La2PdAgSb4 [P-4m2] | r2SCAN-L | density of states N(E) averaged over approximately EF ± 0.4 eV 0.549 states/eV per atom
Nb3V2N5 [P-6m2], point defect P_N (next to 3 Nb and 3 V), on 1 of 20 sublattice sites | rMS-RPBEl | density of states N(E) averaged over approximately EF ± 0.4 eV 0.197 states/eV per atom
AgZnGa [I4mm], point defect Cd_Zn, on 1 of 9 sublattice sites | r2SCAN | density of states N(E) averaged over approximately EF ± 0.4 eV 0.235 states/eV per atom
BaAu4In6 [P-6m2] | r2SCAN (remark: doubtful) | density of states N(E) averaged over approximately EF ± 0.4 eV 0.365 states/eV per atom